First-principles data

Compound & Space group & Theory & Calculated largest E_g near the Fermi energy [eV] & Calculated gap between the highest occupied and lowest unoccupied levels [eV] \\
\hline
Sn2Si4C5Ge & P2 & HISS+SOC & 1.257 & 1.257 \\